Simulation summary

r²SCAN predicts that Ba3SrP2N6 (P-3m1) (remark: has imaginary modes) has a wavenumber of the most imaginary phonon mode of -71 cm^-1, a max. phonon frequency of 1153 cm^-1 and a highest zone-center longitudinal optical phonon frequency of 1147 cm^-1.
r2SCAN+rVV10 gives Cs2OsO3 (P63/mmc) (remark: has imaginary modes) a wavenumber of the most imaginary phonon mode of -71 cm^-1 and a max. phonon frequency of 913 cm^-1.